Q: What does r2SCAN+rVV10 give for antipolar ZrO₂ (orthorhombic, Pbca, No. 61) with site occupancies of 6.25% La (cation) and 3.12% F (anion) (stress-free, Zr₃₀La₂O₆₂F₂ SQS supercell, one configuration)?
A: The average Bader charge per La atom is 2.17 e, the average Bader charge per Zr atom is 2.69 e, the average Bader charge per O atom is -1.34 e and the average Bader charge per F atom is -0.81 e.

Task: estimate the r2SCAN+rVV10 result for antipolar Hf₀.₅Zr₀.₅O₂ (orthorhombic, Pbca, No. 61) with cation-site occupancies of 6.25% La and 6.25% Gd and a compensating O-site vacancy fraction of 3.12% (stress-free, Hf₁₄Zr₁₄La₂Gd₂O₆₂ SQS supercell, one configuration).
Answer: average Bader charge per La atom 2.15 e, average Bader charge per Hf atom 2.72 e, average Bader charge per Zr atom 2.68 e, average Bader charge per Gd atom 2.20 e and average Bader charge per O atom -1.36 e

Task: estimate the r2SCAN+rVV10 result for La,Ta co-doped antipolar orthorhombic Pbca ZrO₂ with 6.25% La and 6.25% Ta on the cation sites (film constrained in plane to the (001) net of the polar phase, biaxially strained by -2%, own lowest-energy orientation, alloy modeled by one Zr₂₈La₂Ta₂O₆₄ SQS).
Answer: average Bader charge per La atom 2.15 e, average Bader charge per Zr atom 2.69 e, average Bader charge per Ta atom 3.04 e and average Bader charge per O atom -1.34 e